Calculated properties

According to ωB97X-D3(BJ), the reactant complex of the gas-phase protolysis MoH2Cp2 + CH3CH2OH → MoH(CH3CH2O)Cp2 + H2 (singlet) has an entropy at 298 K and 1 bar relative to the separated reactants of -147.3 J/(mol K) and a total Hirshfeld charge on the first reactant's atoms of 0.08 e.